First-principles data

| Crystal | Case | Functional | Remark | Thermochemical threshold energy at 0 K [eV] |
|---|---|---|---|---|
| dissociative ionization of gaseous RuF(NH$_2$) to RuF⁺ + NH$_2$ + 2e⁻ by electron impact | - | B2GP-PLYP-D3(BJ)//ωB97X-D3(BJ) | not checked against measurements | 11.57 |
| the gas-phase dissociative electron attachment e⁻ + GeFI → GeF⁻ + I | - | r2SCAN-D4//ωB97X-D3(BJ) | not checked against measurements | 1.84 |
| gas-phase dissociative ionization e⁻ + ZrCpH2 → ZrH2⁺ + Cp + 2 e⁻ | - | B2GP-PLYP-D3(BJ)//ωB97X-D3(BJ) | not checked against measurements | 11.82 |
| dissociative ionization of gaseous TiF$_2$(OH) to TiF$_2$⁺ + OH + 2e⁻ by electron impact | - | B2GP-PLYP-D3(BJ)//ωB97X-D3(BJ) | not checked against measurements | 13.07 |
| O atom loss on electron ionization of gas-phase FNO$_2$ (giving the loosely bound complex FNO⁺ and 2e⁻) | - | CCSD(T)//ωB97X-D3(BJ) | not checked against measurements; a large triples correction | 14.42 |
| the gas-phase dissociative electron attachment e⁻ + MoO2(NEtMe) → MoO(NEtMe) + O⁻ | - | ωB97M-V//ωB97X-D3(BJ) | not checked against measurements | 5.01 |
| gas-phase ion-pair formation e⁻ + TiCp → Ti⁺ + Cp⁻ + e⁻ | - | ωB97M-V//ωB97X-D3(BJ) | not checked against measurements; unsure, as CCSD(T) disagrees; a ground state's spin is unsure | 8.20 |
| the gas-phase dissociative electron attachment e⁻ + PH(CF3) → P(CF3)⁻ + H | - | ωB97M-V//ωB97X-D3(BJ) | not checked against measurements | 1.44 |
| gas-phase dissociative ionization e⁻ + Si(OMe)2(OEt) → Si(OMe)(OEt)⁺ + OCH3 + 2 e⁻ | - | r2SCAN-D4//ωB97X-D3(BJ) | not checked against measurements | 11.02 |
| gas-phase EI fragmentation pathway BiBr$_3$ + e⁻ → BiBr$_2$ + Br⁺ + 2e⁻ | - | PBE0-D3(BJ)//ωB97X-D3(BJ) | not checked against measurements | 14.34 |
| gas-phase ion-pair formation e⁻ + SiMe2(NEt2) → SiMe(NEt2)⁺ + CH3⁻ + e⁻ | - | r2SCAN-D4//ωB97X-D3(BJ) | not checked against measurements | 9.34 |
| gas-phase negative ion formation via e⁻ + MnOCl$_2$ → MnCl$_2$ + O⁻ | - | ωB97M-V//ωB97X-D3(BJ) | not checked against measurements | 0.67 |
| gas-phase dissociative electron attachment e⁻ + SiMe2(OSiMe3)2 → (CH3)3SiOSi(CH3)2OSi(CH2)(CH3)2 + H⁻ | parent molecule: octamethyltrisiloxane | B2GP-PLYP-D3(BJ)//ωB97X-D3(BJ) | not checked against measurements | 3.71 |
| the gas-phase ion-pair formation e⁻ + CH2SiH3 → SiH3⁺ + CH2⁻ + e⁻ | parent molecule: silylmethyl radical | r2SCAN-D4//ωB97X-D3(BJ) | not checked against measurements | 11.77 |
| the gas-phase dissociative electron attachment e⁻ + TeCl4 → TeCl3⁻ + Cl | - | PBE0-D3(BJ)//ωB97X-D3(BJ) | not checked against measurements | -1.16 |
| the gas-phase ion-pair formation e⁻ + Mn(CO)5 → Mn(CO)4⁻ + CO⁺ + e⁻ | - | ωB97M-V//ωB97X-D3(BJ) | not checked against measurements; far from the other functionals | 13.97 |
| gas-phase dissociative electron attachment e⁻ + WO2H(OiPr) → WO2H⁻ + OiPr | - | B2GP-PLYP-D3(BJ)//ωB97X-D3(BJ) | not checked against measurements; a ground state's spin is unsure | 3.35 |
| dissociative ionization of gaseous Rh(CO)$_3$(NO) to Rh(CO)$_3$⁺ + NO + 2e⁻ by electron impact | - | PBE0-D3(BJ)//ωB97X-D3(BJ) | not checked against measurements | 8.96 |
| the gas-phase dissociative ionization e⁻ + Ru(acac)(CO) → Ru(acac) + CO⁺ + 2 e⁻ | acac: acetylacetonato | PBE0-D3(BJ)//ωB97X-D3(BJ) | not checked against measurements; a ground state's spin is unsure | 16.64 |
| electron-impact ion-pair formation from gas-phase Sn(O)H giving SnO⁺ and H⁻ | - | ωB97M-V//ωB97X-D3(BJ) | not checked against measurements | 9.51 |
| gas-phase dissociative ionization e⁻ + 4-ClC6H4NH2 → C6H5ClN⁺ (SMILES [NH]c1ccc(Cl)cc1) + H + 2 e⁻ | parent molecule: 4-chloroaniline | r2SCAN-D4//ωB97X-D3(BJ) | - | 11.63 |
| gas-phase negative ion formation via e⁻ + SbH$_2$F → SbH$_2$ + F⁻ | - | PBE0-D3(BJ)//ωB97X-D3(BJ) | not checked against measurements | 0.97 |
| gas-phase dissociative ionization e⁻ + ScCl2(NHMe) → ScCl2 + NHMe⁺ (rearranged) + 2 e⁻ | - | CCSD(T)//ωB97X-D3(BJ) | not checked against measurements | 10.45 |
| gas-phase ion-pair formation e⁻ + Ta(O)H(OiPr)2 → TaH(OiPr)2⁺ + O⁻ + e⁻ | - | r2SCAN-D4//ωB97X-D3(BJ) | not checked against measurements | 12.88 |